Simulation summary

Crystal, System, Method, Remark, ¹⁴N Fermi contact hyperfine constant [MHz], Axial part b of the ¹⁴N hyperfine interaction (A∥ = a_iso + 2b) [MHz], ¹⁴N quadrupole coupling constant e²qQ/h [MHz], Voronoi atomic spin population ρ [electrons]
beta-trisilicon tetranitride, "C_{Si}, charge -3, spin 1/2, about C1 symmetry, nucleus: N with 1 C at 1.45 Å and 2 Si at 1.74 Å, 1.45 Å from the atom with the most spin", DD-PBE0 on HSE06 geometries, this charge is never the stable one, -2.69, 3.79, -3.08, 0.075